Calculated properties

K3NbSe2Te2 (Fmm2), (110) surface, 12.1 Å film | r²SCAN | ionization energy: 5.38 eV
BeCN2 (I-42d), (110) surface, 8.1 Å film | HSEsol | ionization energy: 7.43 eV
ordered Ga1.5Al0.5NP(11-20) slab (R3m), 8.8 Å film | GGA-PBEsol | ionization energy: 5.09 eV
SrV2O6 (strontium metavanadate) (C2/m), (110) face, 13.4 Å film | revTPSS | ionization energy: 6.58 eV